When Cd substituting for Ga (site 2 of 5) in Ga5AlAsSb5 in P3m1 (1 in 15) is calculated with r2SCAN, the substitutional energy is 0.7 eV.
When Co_Au in hexagonal Au2Nb in P6/mmm, no. 191 (substitution level 1/18) is calculated with vdW-DF2 (remark: doubtful: it includes the strain energy of another functional's geometry), the substitutional energy is 0.1 eV.
When Sb_Ge in tetragonal In4La3Ge in I4/mcm, no. 140 (substitution level 1/4) is calculated with PET-OMat-S (machine-learned potential), the substitutional energy is -0.8 eV.
We ran optB86b-vdW on Sb substituting for As (site 1 of 3) in Al6PAs5 in C222 (1 in 10) (remark: doubtful: it includes the strain energy of another functional's geometry) and found that its substitutional energy is 0.9 eV.
When K substituting for Sr in Sr2ScPd7P3 in I-4m2 (1 in 4) is calculated with PBEsol, the substitutional energy is 2.3 eV.
We ran LDA on Si_Al (site 2 of 2) in trigonal Al2CuAg3 in P3m1, no. 156 (substitution level 1/8) (remark: doubtful: it includes the strain energy of another functional's geometry) and found that its substitutional energy is 0.7 eV.
We ran MACE-MPA-0 (machine-learned potential) on Re substituting for Ge in chalcopyrite ZnGeP2 in I-42d (1 in 8) and found that its substitutional energy is 1.0 eV.
We ran r2SCAN on Cd_In (next to 4 P) in monoclinic ordered In0.5Ga0.5P0.75As0.25 in Cm, no. 8 (substitution level 1/8) and found that its substitutional energy is 1.0 eV.
We ran MACE-MPA-0 (machine-learned potential) on As substituting for Ge in Ta3GeN in Cmcm (1 in 6) and found that its substitutional energy is 0.0 eV.
When Ba substituting for La in MgLa2GeO6 in R-3 (1 in 6) is calculated with PBEsol, the substitutional energy is 3.8 eV.
We ran r2SCAN on Ga_Si (5-fold site) in tetragonal Ir4VLa2Si3 in P-4m2, no. 115 (substitution level 1/9) and found that its substitutional energy is 0.9 eV.
We ran r2SCAN+rVV10 on W_Cr in hexagonal Ru3Cr in P-6m2, no. 187 (substitution level 1/9) and found that its substitutional energy is -0.3 eV.
We ran PET-OMat-S (machine-learned potential) on Cd substituting for In (site 1 of 3) in In3NAsSb in Imm2 (1 in 15) and found that its substitutional energy is 0.0 eV.
When As_Se in tetragonal MgSe in P4_2/mnm, no. 136 (substitution level 1/16) is calculated with HSE06, the substitutional energy is 2.9 eV.
We ran mBEEF on Pt_Ni in tetragonal In2NiTe4 in I-4, no. 82 (substitution level 1/5) (remark: doubtful: it includes the strain energy of another functional's geometry) and found that its substitutional energy is -0.2 eV.
When Sb_Al in A15 AlNb3 (substitution level 1/8) is calculated with HSE06, the substitutional energy is -0.6 eV.
When Sn_Si (6-fold site) in triclinic Au3SrSi2 in P-1, no. 2 (substitution level 1/8) is calculated with r2SCAN+SOC (remark: doubtful: it includes the strain energy of another functional's geometry), the substitutional energy is -0.2 eV.
We ran r2SCAN+rVV10 on Al_Ni in rhombohedral IrNiSr3O6 in R-3c, no. 167 (substitution level 1/4) and found that its substitutional energy is -4.6 eV.
When Bi substituting for Se (site 1 of 3) in WMo3Se6Te2 in Cm (1 in 12) is calculated with r2SCAN+rVV10, the substitutional energy is 2.2 eV.
When Ag substituting for Al in delafossite CuAlO2 in R-3m (1 in 16) is calculated with vdW-DF2 (remark: doubtful: it includes the strain energy of another functional's geometry), the substitutional energy is 8.9 eV.
When Ga_Sn in cubic SnPdScLi in F-43m, no. 216 (substitution level 1/8) is calculated with HSE06 (remark: doubtful: it includes the strain energy of another functional's geometry), the substitutional energy is 0.6 eV.
When Br substituting for N in zinc-blende GaN in F-43m (1 in 16) is calculated with SevenNet-l3i5 (machine-learned potential), the substitutional energy is 3.2 eV.
When Se_S in monoclinic BSF in P2_1/m, no. 11 (substitution level 1/16) is calculated with r2SCAN+D3(BJ)-ATM (remark: doubtful: the cell isn't fully relaxed), the substitutional energy is 0.7 eV.
We ran SevenNet-l3i5 (machine-learned potential) on Fe substituting for Al (next to 1 Al and 4 Au) in Ba2Au2Al6Si3 in I4mm (1 in 12) (remark: doubtful: it relaxed to a cell whose proportions differ from the given one's by over 8%) and found that its substitutional energy is 1.6 eV.